Calculated properties

the clean Rh(100) surface after uptake of 7.0 F atoms/nm² (1.15 nm^2 surface supercell) was studied in r2SCAN+rVV10 (remark: from a provisional projection; its electronic state is in doubt), where its mean F-Rh ICOHP (added F bonded to 2 Rh) equals -2.26 eV and its mean F-Rh bond order ICOBI (added F bonded to 2 Rh) equals 0.26.

Within HSE06-D3(BJ)//r2SCAN+rVV10, the etch step (*N)2(*NH)SiF + H2O(g) → (*N)2SiF(OH)···*NH2 (H2O adding across the Si-N back bond (to *NH)) on Si₃N₄ (amorphous, surface NH₂: 4.3 nm⁻², surface NH: 4.3 nm⁻²) (reactive Si (initial bond lengths to F, N, N, N of 1.61, 1.70, 1.78, 1.82 Å), 1.16 nm² supercell) (remark: not checked against measurements; its edge-sharing tetrahedra may be unusually reactive; one patch of a glass that a learned potential made; one site of one small amorphous model; other bonds change too; the surface is metastable, as it has a lower form) is found to have a reaction energy (from the separated reactants to the product) of -2.35 eV.

Within RPBE//rev-vdW-DF2, the reaction Ni(EtCp)2* → Ni(EtCp)* + (EtCp)* on Al/Ni-terminated NiAl(110) precovered with 11.0 H per nm² (cell cross-section 1.64 nm^2) (remark: the clean surface's value is doubtful) is found to have an energy of the transition state less that on the clean surface, both relative to the gas of 0.26 eV.

the reactant complex of the gas-phase insertion SiHCl3 + GeH2 → GeH3SiCl3 (singlet) was studied in ωB97M-V//ωB97X-D3(BJ) (remark: not checked against measurements), where its enthalpy at 298 K relative to the separated reactants equals -27.4 kJ/mol.

gaseous CuO (name: copper monoxide) was studied in binary-encounter-Bethe (BEB) theory on G0W0 levels//ωB97X-D3(BJ) (remark: not checked against measurements), where its electron-impact ionization rate coefficient (Maxwellian electrons, kT = 2 eV) equals 1.6e-16 m³/s, its electron-impact ionization rate coefficient (Maxwellian electrons, kT = 3 eV) equals 1.2e-15 m³/s, its electron-impact ionization rate coefficient (Maxwellian electrons, kT = 5 eV) equals 7.4e-15 m³/s and its electron-impact ionization rate coefficient (Maxwellian electrons, kT = 10 eV) equals 3.6e-14 m³/s.

A Re-on-Nb substitution in CNb [Fm3̄m] was studied in r2SCAN meta-GGA, where its Bader charge of Re equals 1.19 e, its magnetic moment of Re equals 0 μB, its relaxation volume equals -2.4 Å³ and its shortest Re-C distance equals 2.12 Å.

A surface O atom (bonded to H and Ga, and to Zr of the adsorbate; 0.2 Å below the adsorbate-free surface's top heavy atom; one of 2 alike) beside the adsorbed product of the step O-H* + ZrCl4 → O-ZrCl3* + HCl on hydroxylated β-Ga₂O₃(010) surface with 5.8 terminal and 5.8 bridging OH groups per nm² (adsorbate coverage of 0.73 per nm²) was studied in PBEsol ΔSCF on r2SCAN+rVV10 geometries (remark: its lab check passed, but had no case like this; the product may have lower forms), where its core-level O 1s binding energy (from the vacuum level of the adsorbate-free surface, calibrated to one measured line) equals 537.17 eV and its core-level O 1s binding-energy shift (relative to the substrate's own line) equals 1.40 eV.

Within transition-state theory with Eckart tunneling on PW6B95-D3(BJ)//ωB97X-D3(BJ), the gas-phase ligand exchange Ni(CH2CHCH2)Cp + SiCl(CH3)3 → NiCpCl + Si(CH2CHCH2)(CH3)3 (remark: not checked against measurements; needs a change of spin, so may be far slower; a path in another spin may be far faster) is found to have a log10 of the rate constant in cm³ molecule⁻¹ s⁻¹ (100 °C, triplet path, high-pressure limit) of -34.0, a log10 of the rate constant in cm³ molecule⁻¹ s⁻¹ (200 °C, triplet path, high-pressure limit) of -29.9, a log10 of the rate constant in cm³ molecule⁻¹ s⁻¹ (300 °C, triplet path, high-pressure limit) of -27.2 and a log10 of the rate constant in cm³ molecule⁻¹ s⁻¹ (400 °C, triplet path, high-pressure limit) of -25.3.

The band of the Hf-O stretch of OH bonded to three Hf (the lower in wavenumber of 2 such; one mode per cell) at the reacting site before the step O-H* + O-HfCl3* → (O)2HfCl2* + HCl (earlier: HfCl4 binds at O-H and loses Cl as HCl; one surface proton had also moved) on hydroxylated m-HfO₂(001) surface at a bridging OH coverage of 7.6 nm⁻² (supercell cross-section 1.1 nm²) was studied in rev-vdW-DF2 (remark: not checked against measurements; less sure, as it couples to atoms that were held), where its infrared intensity (per cell, field normal to the surface) equals 0.8 km/mol.

A pair made of a vanadium-on-Si substitution and H at an interstitial site in 4H-CSi (lowest-energy structure taken separately for each charge) was studied in HSE06 hybrid DFT (remark: not checked against measurements), where its lowest principal value of the elastic dipole (positive if it expands the crystal) (charge 0) equals 6.0 eV, its middle principal value of the elastic dipole (positive if it expands the crystal) (charge 0) equals 13.9 eV and its highest principal value of the elastic dipole (positive if it expands the crystal) (charge 0) equals 14.4 eV.

The reaction Si-CH3 + HBr → Si-Br + CH4 of one molecule with one Si-CH3 bond in Si₃₀C₁₀O₅₅H₃₀ model of organosilicate glass (SiCOH) with a methyl-to-silicon ratio of 1:3 (a single typical 1.83 Å bond between the attacked Si (bound to 3 O, 1 C) and the leaving C (bound to 3 H, 1 Si, angles to the bond 109°, 111°, 112°)) was studied in r2SCAN+rVV10 (remark: not checked against measurements; the glass is a bond-switching model), where its energy of the molecule beside the bond before it reacts (relative to the free gas and the empty glass) equals -0.20 eV.

Within DD-PBE0, interstitial Cl in a non-crystalline In-Ga-Zn mixed oxide (In:Ga:Zn = 2:3:1 by moles of metal) (avg. over sites) (remark: a learned potential made the glass; not checked against measurements; a lower hop is often missed; one hop doesn't show how mobile it is) is found to have a lowest single-hop barrier (charge -1, Cl moves to another place) of 1.11 eV.

carbon-doped polar orthorhombic HfO₂ (space group Pca2_1), C on 3.12% of anion sites, compensating V_O on 3.12% of O sites (σ = 0, Hf₃₂C₂O₆₀ simulation cell, monodomain, direction 1 = longest axis, direction 3 = +P defined from the fluorite structure) was studied in DFT-LDA (remark: not checked against measurements), where its elastic constant C11 equals 419 GPa, its elastic constant C22 equals 398 GPa, its elastic constant C33 equals 391 GPa, its elastic constant C23 equals 139 GPa, its elastic constant C13 equals 137 GPa and its elastic constant C12 equals 172 GPa.

Sn solute atom at the [11̄0]-axis Σ3 symmetric tilt CSL boundary on the (111) plane of bcc Mo (Mo substitutional site, 1.9 Å off the boundary plane, 1 solute/0.69 nm²) was studied in r2SCAN meta-GGA (remark: this method missed its lab check), where its segregation energy from a substitutional site in bulk Mo (negative if bound) equals -0.60 eV.

The reaction Sn(HCOO)2* + 2 F* → Sn vacancy + SnF2(HCOO)2(g) at a top Sn atom (originally bonded to 6 F) on (001) SnF₄ (1.65 nm^2 surface supercell) was studied in RPBE//r2SCAN+rVV10 (remark: not checked against measurements), where its desorption energy of the etch product equals 0.65 eV.

Within TASK on r2SCAN geometries, C-doped AlN (P63mc, 6.25% of Al sites substituted, 3.0×10²¹ cm⁻³) (q = 0 dopants in a periodic supercell, undoped-host r2SCAN lattice parameters, site symmetry Cs, scalar-relativistic) (remark: not checked against measurements) is found to have a share of the conduction band edge on C of 14 % and a spin splitting of the conduction band edge (minority minus majority) of 0.086 eV.